Simulation summary

| compound | symmetry | case | theory | band gap with the 4f electrons by r2SCAN+U [eV] |
|---|---|---|---|---|
| hexagonal ytterbium copper arsenide (YbCuAs) | P63/mmc, No. 194 | U: 5, valence: 2 | r²SCAN+U, with Yb²⁺ and U = 5 eV | 0.00 |